the (101̄0) Au₂CuSn₃ surface [#164] (7.4 Å slab) was studied in vdW-DF-cx, where its electronic DOS in a window of about ±0.2 eV centered on the Fermi energy equals 0.547 states/eV per atom. TiNiGa [P-62m] was studied in PW91, where its electronic DOS in a window of about ±0.2 eV centered on the Fermi energy equals 0.602 states/eV per atom. Within DFT-LDA, the (111) surface of bcc Fe [Im-3m] (8.2 Å film) is found to have an electronic DOS in a window of about ±0.2 eV centered on the Fermi energy of 1.181 states/eV per atom, an electron spin polarization in an energy window around EF of 7.76 % and a largest single-site spin moment (m_max) of 2.924 Bohr magnetons. Within DFT-LDA, the (001) Ni₃Sn₄ surface [#12] (14.9 Å slab) is found to have an electronic DOS in a window of about ±0.2 eV centered on the Fermi energy of 0.539 states/eV per atom. CuIn₄ [#68] was studied in DFT-LDA, where its electronic DOS in a window of about ±0.2 eV centered on the Fermi energy equals 0.352 states/eV per atom. the (112̄0) CoFe surface [#166] (7.5 Å slab) was studied in WC, where its electronic DOS in a window of about ±0.2 eV centered on the Fermi energy equals 1.237 states/eV per atom, its electron spin polarization in an energy window around EF equals -53.39 % and its largest single-site spin moment (m_max) equals 2.892 Bohr magnetons. Within DFT-LDA, B2 MnPd [#221] (remark: not the ground state) is found to have an electronic DOS in a window of about ±0.2 eV centered on the Fermi energy of 0.666 states/eV per atom, an electron spin polarization in an energy window around EF of -60.59 % and a largest single-site spin moment (m_max) of 3.737 Bohr magnetons. In experiments on MnPd (CuAuI type, P4/mmm), the ordered moment is 4.4 μB (for Mn, 298 K, neutron diffraction). Within PW91, a (001) slab of AuSn₄ (thickness of about 10 Å, with substitution of the outermost Sn by Bi) is found to have an electronic DOS in a window of about ±0.2 eV centered on the Fermi energy of 0.381 states/eV per atom. A (111) slab of YIn₃ (thickness of about 10 Å, with substitution of the outermost In by Al) was studied in r2SCAN+rVV10 (remark: doubtful), where its electronic DOS in a window of about ±0.2 eV centered on the Fermi energy equals 0.565 states/eV per atom. Within PW91, the (101̄0) CsC₈ surface [#191] (17.2 Å slab) is found to have an electronic DOS in a window of about ±0.2 eV centered on the Fermi energy of 0.382 states/eV per atom. the (100) Nb₂Mo₃ surface [#12] (19.4 Å slab) was studied in DFT-LDA, where its electronic DOS in a window of about ±0.2 eV centered on the Fermi energy equals 0.648 states/eV per atom. Within DFT-LDA, the (010) FeNiB₂ surface [#31] (5.1 Å slab) (remark: doubtful) is found to have an electronic DOS in a window of about ±0.2 eV centered on the Fermi energy of 0.794 states/eV per atom. the (110) CoCuAl surface [#216] (7.7 Å slab) was studied in WC, where its electronic DOS in a window of about ±0.2 eV centered on the Fermi energy equals 0.819 states/eV per atom, its electron spin polarization in an energy window around EF equals -66.60 % and its largest single-site spin moment (m_max) equals 1.634 Bohr magnetons. the (112̄0) CSi₇ surface [#156] (5.4 Å slab) was studied in DFT (PBEsol), where its electronic DOS in a window of about ±0.2 eV centered on the Fermi energy equals 0.206 states/eV per atom. the (010) Nb₂WMo surface [#65] (4.5 Å slab) was studied in r2SCAN meta-GGA, where its electronic DOS in a window of about ±0.2 eV centered on the Fermi energy equals 1.031 states/eV per atom. the (0001) hcp Ru surface [#194] (8.6 Å slab) was studied in DFT (PBEsol), where its electronic DOS in a window of about ±0.2 eV centered on the Fermi energy equals 1.182 states/eV per atom. Within DFT (PBE), the (001) orthorhombic Mo₂C surface (10.4 Å slab) is found to have an electronic DOS in a window of about ±0.2 eV centered on the Fermi energy of 0.724 states/eV per atom. Within DFT (PBEsol), the (101̄0) NiAs-type SnCu surface (3.6 Å slab) is found to have an electronic DOS in a window of about ±0.2 eV centered on the Fermi energy of 0.513 states/eV per atom. Within DFT (PBE), the (11-20) surface of SrGa2H2 [P-3m1] (8.9 Å film) (remark: doubtful) is found to have an electronic DOS in a window of about ±0.2 eV centered on the Fermi energy of 0.206 states/eV per atom. The (010) surface of Nb2AsP [Imm2] (5.1 Å film) was studied in DFT-LDA, where its electronic DOS in a window of about ±0.2 eV centered on the Fermi energy equals 0.898 states/eV per atom. the (010) W₃GeSi₅ surface [#42] (13.8 Å slab) was studied in r2SCAN meta-GGA, where its electronic DOS in a window of about ±0.2 eV centered on the Fermi energy equals 0.424 states/eV per atom. The (11-20) surface of TaNbC2 [P-6m2] (7.8 Å film) was studied in PW91, where its electronic DOS in a window of about ±0.2 eV centered on the Fermi energy equals 0.669 states/eV per atom. the (110) NiCu₃ surface [#47] (8.3 Å slab) was studied in r2SCAN meta-GGA (remark: doubtful), where its electronic DOS in a window of about ±0.2 eV centered on the Fermi energy equals 0.582 states/eV per atom. Within DFT (PBEsol), VNbS4 [Cmmm] is found to have an electronic DOS in a window of about ±0.2 eV centered on the Fermi energy of 0.646 states/eV per atom.